DFT results

[r2SCAN] InSb (F-43m) with Se on 3.12% of the Sb sites (4.5×10²⁰ cm⁻³), periodic array of neutral dopants, at the undoped r2SCAN+rVV10 lattice, no spin-orbit coupling (remark: not checked against measurements; the sampled k-points may miss some valleys): Fermi level referenced to the CBM in the charged, jellium-compensated undoped cell with as many conduction electrons = 0.938 eV
[LAK on r²SCAN geometries] amorphous In-Ga-Zn oxide (In:Ga:Zn = 1:3:6), O atom (bonded to 1 In and 3 Zn; 3.54 Å from the defect) at an O vacancy holding two H (charge +2; as one H on metal and a hydroxyl; the missing O was bonded to 1 Ga and 3 Zn; nearest metals Ga at 1.6 Å, Zn at 2.1 Å, Zn at 2.1 Å, Zn at 2.6 Å and In at 3.4 Å) (remark: such values missed their lab check; a learned potential made the glass): ¹⁷O NMR quadrupolar coupling parameter C_Q = -2.43 MHz
[RPBE//rev-vdW-DF2] elementary step CH₃CH(CH₃)OH(ad) → CH₃CH(CH₃)O(ad) + H(ad) on acac-modified Rh(111) (ligand density 1.9 nm⁻²), 1.57 nm² cell, acac: acetylacetonate (remark: the barrier may be too high, as the path starts above the reactants' lowest state; the reactant is unbound in this method, so this means little): E_a from the adsorbed reactant = 1.22 eV
[PBEsol at r²SCAN's lattice] c-boron nitride, S incorporated on the N sublattice neighboring a H interstitial, charge 0, C3v symmetry, local vibrational mode: the highest of 2, mainly a stretch of B-H: harmonic vibrational frequency = 2786 cm-1
[rev-vdW-DF2] elementary step P(CH₃)₃* → P(CH₃)₂* + CH₃* over Al/Cu-terminated CuAl₂(101) (θ phase): stretched P-C bond length in the TS geometry (bond breaking) = 2.46 angstrom, ν‡ (magnitude of the imaginary frequency, fixed slab) = 295 cm-1, net adsorbate charge at the transition state from Bader analysis = -0.38 e, ZPE correction to the forward barrier = -0.08 eV
[r²SCAN-D4//ωB97X-D3(BJ)] gas-phase reaction Mo(MeCp)(CO)(NO) + Si(OH)(CH3)(OSiH3)2 → MoH(OSi(CH3)(OSiH3)2)(MeCp)(CO)(NO), second reactant: a molecular model of a silanol beside a methyl; surface modeled: a low-k organosilicate (remark: not checked against measurements; the path may end in a higher isomer of the product): reaction enthalpy ΔH_r (298 K) = -135.4 kJ mol⁻¹
[r²SCAN on r²SCAN+rVV10 geometries] clean TiN(100) slab, surface Ti atom (bonded to H and 5 N; 0.1 Å above the adsorbate-free surface's top heavy atom; one of 2 alike) beside the adsorbed product of the step H2 → H* + H* (H2 dissociates at a bond to H), θ = 0.86 nm⁻² (remark: the product may have lower forms): ground-state Bader charge of Ti = 1.89 e, QTAIM charge of Ti in the presence of the core hole, including the hole's charge = 1.50 e
[HSE06 on r²SCAN geometries] nitrogen-doped CdTe (F-43m) with a dopant concentration of 9.0×10²⁰ atoms/cm³ (6.25% of the tellurium replaced), ordered doping with neutral centers, lattice parameters constrained to undoped r2SCAN+rVV10 values, excluding spin-orbit coupling (remark: not checked against measurements): depth of the Fermi level below the VBM (pristine host, same hole density, compensating jellium) = 0.209 eV
[r2SCAN] a-Ga-Zn-O (cation ratio Ga:Zn = 1:1), O atom (bonded to 2 Ga and 1 Zn; 3.64 Å from the defect) at an O vacancy (charge 0; the missing O was bonded to 2 Ga and 1 Zn; nearest metals Ga at 1.5 Å, Ga at 1.7 Å, Ga at 3.5 Å, Ga at 3.6 Å and Zn at 3.6 Å) (remark: not checked against measurements; a learned potential made the glass; includes a lasting rearrangement of the glass; with the core hole its sign may differ): initial-state contribution to the O 1s binding energy shift from the average over O atoms in the defect-free film = -0.17 eV, ΔE_B(O 1s, initial state) with respect to the same site in the defect-free cell = 0.12 eV
[r²SCAN+rVV10//rev-vdW-DF2] CH₂ on the (0001) surface of ruthenium precovered with 2.9 CH₂CHCH₂ species per nm², periodic surface cell of 1.02 square nanometres (remark: the same calculation in rev-vdW-DF2 missed its lab check on clean surfaces): formation energy w.r.t. CH₄(g) + H₂(g) = 0.45 eV, ΔΔE_ads vs. clean surface (positive = weaker binding) = 0.08 eV
[rev-vdW-DF2] InTe monolayer with the GaSe structure on polar monolayer Ga₂Se₃ with the α-In₂Se₃ structure, √3×√3 on 2×2 cells, rotated by 30°, the polar layer strained to fit, the polar layer's dipole towards GaSe-type InTe, which lies on its fourfold side (remark: not checked against measurements): V(top vacuum) − V(bottom vacuum) = 1.114 V
[r²SCAN on HSE06 geometries] α-quartz silica, C incorporated on the O sublattice neighboring S incorporated on the O sublattice, charge +1, spin 1/2, about C1 symmetry, nucleus: O with 2 Si at 1.60 to 1.62 Å, 2.73 Å from the atom with the most spin: eQV_zz/h at the ¹⁷O nucleus = -4.96 MHz, Voronoi spin population of the atom = 0.022 electrons